Computed values

Q: What does PBEsol ΔSCF on r²SCAN+rVV10 geometries give for a surface Ti atom (bonded to 5 O, and to Cl of the adsorbate; 0.8 Å below the adsorbate-free surface's top heavy atom; one of 2 alike) beside intact adsorbed SiHCl3 on clean anatase-TiO2(101) slab (adsorbate coverage of 0.86 per nm²) (remark: its lab check passed, but had no case like this; at best metastable, as a reacted form is lower; less sure for a transition metal in a compound)?
A: The core-level Ti 2p3/2 binding-energy shift (relative to the substrate's own line) is -0.11 eV.

Task: estimate the PBEsol ΔSCF on r²SCAN+rVV10 geometries result for a surface Ti atom (bonded to 5 N, and to Cl of the adsorbate; 0.1 Å above the adsorbate-free surface's top heavy atom; one of 2 alike) beside reacted SOCl2 (split into OS (on Ti) and 2 × Cl (on Ti)) on bare TiN (100) substrate (adsorbate coverage of 0.86 per nm²) (remark: its lab check passed, but had no case like this; other products may be lower).
Answer: core-level Ti 2p3/2 binding-energy shift (relative to the substrate's own line) 0.49 eV

Task: estimate the PBEsol ΔSCF on r²SCAN+rVV10 geometries result for a surface Ti atom (bonded to 8 Si, and to N of the adsorbate; 0.2 Å above the adsorbate-free surface's top heavy atom; one of 2 alike) beside intact adsorbed Hf(NEtMe)4 on bare C54-TiSi2(001) (coverage 0.64 per nm²) (remark: its lab check passed, but had no case like this; the thin slab distorts; the surface is metastable, as it has a lower form).
Answer: core-level Ti 2p3/2 binding-energy shift (relative to the substrate's own line) 0.77 eV